Simulation summary

| formula | space group | case | functional | workfunction [eV] |
|---|---|---|---|---|
| BaCaPd(1 0 0) surface | No. 129 | - | r²SCAN | 2.46 |
| CuZnTe2(0 1 0) surface | No. 26 | - | GGA-PBE | 5.51 |
| Ni2B2O | I4/mmm | (112) surface, no spin | GGA-PBE | 4.67 |
| Ho2RhSi3(11-22) surface | No. 194 | - | r²SCAN | 3.74 |
| Ta7Mo2In(0 0 1) surface | No. 129 | - | r2SCAN+rVV10 | 3.71 |
| Po | Pm-3m | (211) surface | r2SCAN+rVV10 | 4.55 |
| alpha-ThSi2-type CaSi2(1 0 1) surface | - | - | r²SCAN | 2.72 |
| OsAl | Pm-3m | (310) surface | r²SCAN | 4.37 |
| half-Heusler NiZnSb(1 1 0) surface | - | treated as non-magnetic | GGA-PBE | 4.58 |
| TmNiGe3(1 1 1) surface | No. 65 | treated as non-magnetic | r²SCAN | 4.08 |
| BaCuSi(1 1 0) surface | No. 198 | - | r²SCAN | 2.00 |
| BaIr3Al3(0 0 1) surface | No. 129 | - | r²SCAN | 1.86 |